First-principles data

B at the coincidence interface of Ir(111) with N-terminated WC-type TaN(0001) (substituting on the most open Ir site, one solute atom per 1.02 nm², matched at 16:13 surface cells, rotated by 13.9°, TaN strained by 2.7% and 2.7%) was studied in r²SCAN (remark: not checked against measurements; an idealized interface, with no sites tried inside the TaN; the solute relaxes over 1 Å off that site), where its segregation energy from an interstitial site in bulk Ir (negative if bound) equals -1.89 eV. A C atom (in C5H7O2; bonded to O and 2 C; one of 2 alike) of reacted acetylacetone (enol) (split into C5H7O2 (on Zn) and H (on O)) on fluorinated hexagonal (wurtzite) ZnO(10-10) with a surface F density of 11.9 nm⁻² (0.75 nm⁻² coverage) was studied in HSE06 ΔSCF on r2SCAN+rVV10 geometries (remark: not checked against measurements; the surface is metastable, as it has a lower form; other products may be lower), where its core-level C 1s binding-energy shift (relative to C bonded to O and 2 C in gaseous Hacac, C-O 1.25 Å, C-C 1.43 to 1.50 Å) equals 0.39 eV. Within r2SCAN-D4//ωB97X-D3(BJ), the gas-phase dissociative ionization e⁻ + SeMe(NiPr2) → SeMe⁺ + NiPr2 + 2 e⁻ (remark: not checked against measurements) is found to have a thermochemical threshold energy at 0 K of 10.54 eV. Within r2SCAN+rVV10, the reaction O(surface) + 1/2 S2(g) → S(surface) + 1/2 O2(g) on rearranged form of bare monoclinic ZrO2(001), after replacing 5.6 O per nm² by S (in-plane supercell area: 1.07 nm2) (remark: not checked against measurements; a rebuilt layer, which a real surface needn't reach) is found to have a mean reaction energy (from zero up to this coverage) of 1.57 eV. the reaction SiClOCH(CH3)2* → CH3CH(CH3)O* + SiCl* on Si/Ti-terminated Ti5Si3(0001) was studied in RPBE//rev-vdW-DF2 (remark: the program warned about an electronic state; the barrier may be too low, as DFT didn't follow the whole path), where its activation barrier from the adsorbed reactant equals 0.49 eV. Within LAK ΔSCF on r2SCAN geometries, the O atom (of those within 4 Å) whose 1s level changes most at an O vacancy holding one H (charge -1; with two electrons trapped on metals) in amorphous multicomponent oxide with In, Ga and Zn cations in a mole ratio of 3:2:1 (remark: not checked against measurements; a learned potential made the glass; without the cell's charged background, about 0.2 eV higher per unit of positive charge; most sites may ionize in a larger cell; some sites include a lasting rearrangement of the glass; most sites are probably less stable than at charge +1) is found to have a core-level O 1s binding-energy shift (relative to its element's mean in the defect-free film, mean over 32 sites) of -0.33 eV, a core-level O 1s binding-energy shift (relative to its element's mean in the defect-free film, lowest of 32 sites) of -1.06 eV, a core-level O 1s binding-energy shift (relative to its element's mean in the defect-free film, highest of 32 sites) of 0.76 eV, a core-level O 1s binding-energy shift (relative to its element's mean in the defect-free film, mean over the 8 sites where it's bonded to 2 In and 1 Ga) of -0.41 eV, a core-level O 1s binding-energy shift (relative to its element's mean in the defect-free film, mean over the 3 sites where it's bonded to 2 In, 1 Ga and 1 Zn) of 0.09 eV and a core-level O 1s binding-energy shift (relative to its element's mean in the defect-free film, mean over the 4 sites where it's bonded to 3 In) of -0.90 eV. Within PBEsol on HSE06 geometries, Cr on La's site in hexagonal La2O3 (P-3m1) (charge -1, spin 2, about C1 symmetry, nucleus: La with 7 O at 2.34 to 2.77 Å, 4.03 Å from the atom with the most spin) is found to have a net spin on the atom (in its Voronoi cell) of 0.009 electrons. An ordered monolayer of the amine C8H19N (R-NH2 → RNH2*, R = octyl) on unfunctionalized RuO2(110) (packing density 2.55 molecules/nm², 1 per supercell) was studied in optB88-vdW on rev-vdW-DF2 geometries (remark: not checked against measurements; r2SCAN+rVV10's magnetism here may be an artefact; without spin, though the layer may be magnetic), where its reaction energy per molecule (from the uncoated surface and the gas, negative if favourable) equals -3.06 eV.